First-principles data

Rb3Au3Sb2 [R-3m] | r2SCAN+rVV10 | zz component of the Au electric-field-gradient tensor in its principal axis system: -43.3 ×10²¹ V/m² | gold electric field gradient (EFG) asymmetry parameter: 0.20 | Au NQCC (absolute value): 572 MHz | Au NQR frequency ν_NQR (highest line): 288 MHz
Y3IrPtAgIn3 [P-6] | DFT-r2SCAN | zz component of the Ir electric-field-gradient tensor in its principal axis system: 41.6 ×10²¹ V/m² | iridium electric field gradient (EFG) asymmetry parameter: 0.00 | Ir NQCC (absolute value): 822 MHz | Ir NQR frequency ν_NQR (highest line): 411 MHz
HgGeS [Pmmn] | r2SCAN+rVV10 | zz component of the Hg electric-field-gradient tensor in its principal axis system: -2.00 ×10²¹ V/m² | mercury electric field gradient (EFG) asymmetry parameter: 0.48 | Hg NQCC (absolute value): 18.7 MHz | Hg NQR frequency ν_NQR (highest line): 9.72 MHz
Pd3Pt2Zn3 [Immm] | DFT-r2SCAN | zz component of the Pt electric-field-gradient tensor in its principal axis system: 9.41 ×10²¹ V/m² | platinum electric field gradient (EFG) asymmetry parameter: 0.35
Rh8Ir [I4/mmm] | DFT-r2SCAN | zz component of the Ir electric-field-gradient tensor in its principal axis system: 0.50 ×10²¹ V/m² | iridium electric field gradient (EFG) asymmetry parameter: 0.00 | Ir NQCC (absolute value): 9.89 MHz | Ir NQR frequency ν_NQR (highest line): 4.95 MHz
La4Pd3Au [Pmm2] | DFT-r2SCAN | zz component of the Au electric-field-gradient tensor in its principal axis system: 17.8 ×10²¹ V/m² | gold electric field gradient (EFG) asymmetry parameter: 0.03 | Au NQCC (absolute value): 235 MHz | Au NQR frequency ν_NQR (highest line): 118 MHz
LaPt2Au3 [Imm2] | DFT-r2SCAN | zz component of the Pt electric-field-gradient tensor in its principal axis system: -26.0 ×10²¹ V/m² | platinum electric field gradient (EFG) asymmetry parameter: 0.04
SnIrO4 [Cmmm] | DFT-r2SCAN | zz component of the Ir electric-field-gradient tensor in its principal axis system: -15.1 ×10²¹ V/m² | iridium electric field gradient (EFG) asymmetry parameter: 0.14 | Ir NQCC (absolute value): 298 MHz | Ir NQR frequency ν_NQR (highest line): 150 MHz
Li4TiIrO6 [C2] | DFT-r2SCAN | zz component of the Ir electric-field-gradient tensor in its principal axis system: -24.4 ×10²¹ V/m² | iridium electric field gradient (EFG) asymmetry parameter: 0.18
KAgHg2Cl6 [C2/c] | r2SCAN+rVV10 | zz component of the Hg electric-field-gradient tensor in its principal axis system: -45.9 ×10²¹ V/m² | mercury electric field gradient (EFG) asymmetry parameter: 0.10 | Hg NQCC (absolute value): 430 MHz | Hg NQR frequency ν_NQR (highest line): 215 MHz
PdCu6Au [P-6m2] | DFT-r2SCAN | zz component of the Au electric-field-gradient tensor in its principal axis system: 4.37 ×10²¹ V/m² | gold electric field gradient (EFG) asymmetry parameter: 0.00
Ti5IrPt4 [P4/mmm] | DFT-r2SCAN | zz component of the Ir electric-field-gradient tensor in its principal axis system: 11.9 ×10²¹ V/m² | iridium electric field gradient (EFG) asymmetry parameter: 0.00 | Ir NQCC (absolute value): 234 MHz | Ir NQR frequency ν_NQR (highest line): 117 MHz
Ca2AuSi2 [C2/m] | DFT-r2SCAN | zz component of the Au electric-field-gradient tensor in its principal axis system: 50.4 ×10²¹ V/m² | gold electric field gradient (EFG) asymmetry parameter: 0.04 | Au NQCC (absolute value): 667 MHz | Au NQR frequency ν_NQR (highest line): 333 MHz
YScIr2 [P4/mmm] | DFT-r2SCAN | zz component of the Ir electric-field-gradient tensor in its principal axis system: 7.38 ×10²¹ V/m² | iridium electric field gradient (EFG) asymmetry parameter: 0.00 | Ir NQCC (absolute value): 146 MHz | Ir NQR frequency ν_NQR (highest line): 72.8 MHz
IrPdZn5 [P4/mmm] | DFT-r2SCAN | zz component of the Ir electric-field-gradient tensor in its principal axis system: 0.53 ×10²¹ V/m² | iridium electric field gradient (EFG) asymmetry parameter: 0.00 | Ir NQCC (absolute value): 10.4 MHz | Ir NQR frequency ν_NQR (highest line): 5.18 MHz
Y4Ru3Pt [P4/mmm] | DFT-r2SCAN | zz component of the Pt electric-field-gradient tensor in its principal axis system: 2.24 ×10²¹ V/m² | platinum electric field gradient (EFG) asymmetry parameter: 0.00